DFT results

Task: estimate the HSE06@PBE result for Li7TaO6 (R3, no. 146) (with the lattice vectors of Li7BiO6).
Answer: theoretical band gap 6.31 eV

Q: What does DFT (LDA) give for HfZrS4 (P-3m1)?
A: The V/N is 20.9 Å3/atom.